Computed values

RPBE predicts that Si diffusion along the coincidence interface of Rh(111) with bcc Ta(110) (matched at 6:5 surface cells, rotated by 19.5°, Ta strained by -0.4% and -2.4%) (remark: the same calculation in r2SCAN missed its lab check; an idealized interface) has an energy of the substitutional Si above the most stable state of Si there of 0.00 eV.